According to ωB97M-V/C-PCM//B3LYP-D4, the aqueous cleavage of the Si-Ge bond of Si(OSiH3)3-GeH3 (a cluster model of SiGe under its native oxide) by water (3 further explicit waters, in pure water, associative path) (remark: this method missed its lab check; ωB97M-V's barriers for Ge and SiGe are far above those from measured etch rates) has a Gibbs energy of activation at 25 °C taken as the largest increase from the reactants or any preceding minimum of 100.1 kJ/mol and a decadic logarithm of the Eyring–Polanyi rate per bond in s⁻¹ at 25 °C in neat water of -4.7.
At the rev-vdW-DF2 level, a parallel bilayer of H-WTe2 on H-MoTe2 in AbA AbA stacking (sites lettered from the bottom, anions in capitals, strained to a common lattice) (remark: not checked against measurements; sensitive to the choice of valence shells) shows an energy relative to AbA BcB stacking of 89.19 meV per unit cell and an interlayer distance between facing atomic planes of 4.173 Å.
At the DFT-HSE06 level, self-trapped holes (a peroxide at charge +2) in amorphous InGaZnO4 of low density (4.75 g/cm³) (on atoms within a few Å of an O site at the top of the valence band, originally bonded to Zn at 1.91 Å, Zn at 1.98 Å, In at 2.06 Å, Fermi level at the conduction band minimum, against the perfect film) (remark: a learned potential made the glass; not checked against measurements, and a related check on crystals missed; a single hole may be bound too weakly; one site in one model) shows a formation energy of the defect in the +1 charge state of 1.89 eV.
According to optB88-vdW//rev-vdW-DF2, SiCl2* on Si-precovered Ru(0001), 15.7 Si nm⁻² (1.02 nm² cell) (remark: the same calculation in rev-vdW-DF2 missed its lab check on clean surfaces; the layer is metastable) has an adsorption energy (negative values indicate binding) of -2.05 eV and a shift in adsorption energy vs. the clean surface (positive if weaker) of 1.21 eV.
According to CCSD(T)//ωB97X-D3(BJ), the gas-phase dissociative electron attachment e⁻ + SiI(OMe) → Si(OMe)⁻ + I (remark: not checked against measurements) has a reaction threshold energy from thermochemistry at 0 K of 2.62 eV.
According to r²SCAN-D4//ωB97X-D3(BJ), the gas-phase ion-pair formation e⁻ + AlMe2(CH2tBu) → AlMe2⁻ + CH2tBu⁺ (rearranged) + e⁻ (remark: not checked against measurements) has a reaction threshold energy from thermochemistry at 0 K of 8.83 eV.
At the r²SCAN+rVV10 level, one iron atom on free-standing monolayer 1H-WSe2 with a vacancy of one tungsten and three of its selenium neighbours (cut from the upper face) (at the transition state for passing through) (remark: the top is a crossing of two electronic states) shows a deformation energy of the sheet of 0.87 eV.
According to harmonic transition-state theory on r²SCAN+rVV10//rev-vdW-DF2, the reaction Ta(CH3)3Cl2* + AlI2* → Ta(CH3)3Cl* + AlClI2* on Al-terminated Al3Ta(110) (remark: the same calculation in rev-vdW-DF2 missed its lab check on barriers; an adsorbed state has a lower form, perhaps behind a barrier; only an estimate, as no saddle converged) has a log10 of the forward reaction rate per site in s⁻¹ at unit coverages and 200 °C of 10.0, a log10 of the forward reaction rate per site in s⁻¹ at unit coverages and 300 °C of 10.6 and a log10 of the forward reaction rate per site in s⁻¹ at unit coverages and 400 °C of 10.9.
At the r²SCAN+rVV10 level, anatase TiO2 with 1 Sn for Ti in 8 formula units ((101) film at -2% biaxial strain, space group Cm) (remark: not checked against measurements) shows a Sn effective coordination number of 5.9, a maximum tin offset with respect to its site in the ideal structure of 0.06 Å and a maximum oxygen offset with respect to its site in the ideal structure of 0.13 Å.
According to PBE0-D3(BJ)//ωB97X-D3(BJ), the gas-phase dissociative electron attachment e⁻ + SiOBr2 → SiOBr + Br⁻ (remark: not checked against measurements) has a reaction threshold energy from thermochemistry at 0 K of 0.25 eV.
At the DFT-r2SCAN level, the fcc Ir(111)–C49 ZrSi2(001) contact (listed from the bottom up, matched at 17:4 surface cells, strained by up to 1.6%, each crystal's close-packed rows turned from the last one's by 11°) (remark: an idealized interface) shows an interplanar distance across the Ir/ZrSi2 interface (Ir lower, ZrSi2 upper) of 1.85 Å, a smallest Ir–Si spacing between the lower Ir and the upper ZrSi2 of 2.26 Å and a smallest Ir–Zr spacing between the lower Ir and the upper ZrSi2 of 2.60 Å.
At the PBE0-D3(BJ)//ωB97X-D3(BJ) level, the gas-phase dissociative electron attachment e⁻ + SiMeF → SiMe + F⁻ (remark: not checked against measurements) shows a reaction threshold energy from thermochemistry at 0 K of 2.88 eV.
According to DFT-PBEsol, a (111) superlattice of perovskite SrTiO3 and CaTiO3 (1 and 3 cation planes in turn, stress-free, space group P21, pseudocubic axes a ≤ b ≤ c, single domain at 0 K and fixed strain) (remark: the same calculation in r2SCAN+rVV10 missed its lab check; functionals disagree on how polar it is; the cell is polar, so this may be a frozen ferroelectric's response; omits the quantum motion that keeps real SrTiO3 non-polar) has an average static dielectric constant of 405, a static εr normal to the layers of 457, a static dielectric constant along a of 660, a static dielectric constant along b of 277 and a static permittivity parallel to the c axis of 277.
According to rev-vdW-DF2, Cu(dmap)2 adsorbed on Al-terminated θ-CuAl2(001) precovered with 21.9 Cu per nm² (1.83 nm² cell, dmap: 1-dimethylamino-2-propoxide) (remark: the surface itself rearranges; a bond is so stretched that an adsorbate may be little more than its pieces; the layer has a lower arrangement that the search missed; the layer is metastable) has a longest C-N bond length in the adsorbate of 1.49 Å.
According to r²SCAN+rVV10, the etch step (*O)SiF3 + H2S(g) → *OH + SiF3(SH)(g) (H2S breaking the last Si-O back bond; once the site has reacted with 1 HF) on hydroxylated α-quartz SiO2(0001) (9.7 geminal silanols/nm²) (1.44 nm² cell) (remark: this method missed its lab check on barriers) has an E(TS) − E(adsorbed reactants) of 1.86 eV, a transition-state energy relative to the separated reactants of 1.41 eV and a backward activation energy Ea,b (adsorbed products as reference) of 1.19 eV.
At the r²SCAN on HSE06 geometries level, F_O-F_O in monoclinic hafnium oxide [P21/c, no. 14] (charge -1, spin 1/2, on the O site with 3 Hf at a mean 2.08 Å and the O site with 3 Hf at a mean 2.08 Å, about C1 symmetry, nucleus: O with 4 Hf at 2.13 to 2.19 Å, 2.18 Å from the atom with the most spin) (remark: the sign means little, as η is near 1) shows a ¹⁷O quadrupolar coupling constant CQ of -1.10 MHz.
According to rev-vdW-DF2, the decomposition of chemisorbed or physisorbed SiF2N(CH3)2 to surface-bound SiFN(CH3)2 and F on Co/Si-terminated CoSi(100) has a breaking Si-F bond distance at the TS of 2.19 Å, a ν‡ (magnitude of the imaginary frequency, fixed slab) of 153 1/cm, a net QTAIM charge on the adsorbate in the transition state of -0.43 e and a ZPE correction to Ea,fwd of -0.03 eV.
According to DFT-r2SCAN, interstitial Rh in amorphous HfSiO4 (charge 0, mean over cells) (remark: a learned potential made the glass) has a Rh Bader charge, transition-state configuration of migration of 0.22 e, a net spin moment at the migration saddle point of 1 Bohr magnetons, a nearest-neighbor distance of Rh at the transition state of migration of 2.15 Å and a transition-state strain energy of the glass matrix for migration of 1.07 eV.
According to r²SCAN+rVV10, the reaction In (adatom) + Ga (top layer) → In (top layer) + Ga (adatom) (incorporation of an adatom) on clean GaN(11-20) (1.14 nm² cell) (remark: not checked against measurements; includes a rearrangement of the surface) has an incorporation energy (negative if favorable) of 1.09 eV.
According to a collision-limit estimate on PBE0-D3(BJ), the gas-phase reaction SiH3(NMe2) → SiH3 + NMe2 (remark: not checked against measurements) has a log10 of the upper limit to the high-pressure-limit rate constant (s⁻¹) at 200 °C of -20.3, a log10 of the upper limit to the high-pressure-limit rate constant (s⁻¹) at 300 °C of -13.5 and a log10 of the upper limit to the high-pressure-limit rate constant (s⁻¹) at 400 °C of -8.8.
According to B2GP-PLYP-D3(BJ)//ωB97X-D3(BJ), dissociative electron capture by gaseous TeO2 to give TeO + O⁻ (remark: not checked against measurements) has a reaction threshold energy from thermochemistry at 0 K of 2.39 eV.
At the r²SCAN+rVV10 level, the 8-formula-unit perovskite SrTiO3 cell containing 1 Bi and 1 Li in place of Sr atoms (lowest arrangement found, stress-free, space group P4mm) (remark: not checked against measurements) shows an avg. bond distance for Sr of 2.720 Å, a length of the shortest bond to any strontium atom of 2.569 Å, a Sr effective coordination number of 11.0, a maximum strontium offset with respect to its site in the ideal structure of 0.29 Å, an avg. bond distance for Bi of 2.299 Å and a length of the shortest bond to any bismuth atom of 2.275 Å.
At the DD-PBE0 on HSE06 geometries level, V_Zn-H_i in zinc oxide (charge 0, spin 1/2, about C1 symmetry, nucleus: Zn with 4 O at 1.94 to 2.00 Å, 2.0 Å from the atom with the most spin, the higher in isotropic coupling's size of 2 such) shows a CQ(⁶⁷Zn) of 17.3 MHz and a ∫(ρ↑ − ρ↓) dV over the atom's Voronoi cell of 0.007 electrons.
At the rev-vdW-DF2 level, Mo(110), with half a layer of O in threefold hollows (2×1) shows a workfunction of 5.37 eV.